Calculations on the etch step (*Si)SiI3 + HCl(g) → *SiH + SiI3Cl(g) (HCl breaking the last Si-Si back bond) on hydrogen-terminated silicon (111) with one Si-H bond per top-layer atom (simulation cell of 1.15 nm²) with r2SCAN+rVV10 yield a new Si-H bond length in the product of 1.49 Å.
With HISS, we obtain for the •Si≡N3 defect near the interface of Si₃N₄ on polar-face Al₀.₂₅Ga₀.₇₅N (1.0 Å from the N-face Al₀.₂₅Ga₀.₇₅N (0001̄) interface (interface 2) into the amorphous Si₃N₄) (remark: one site in one model; the same calculation in HSE06 missed its lab check) a (+1/0) charge transition level above the VBM of Al₀.₂₅Ga₀.₇₅N of 3.58 eV and a (0/-1) charge transition level above the VBM of Al₀.₂₅Ga₀.₇₅N of 4.03 eV.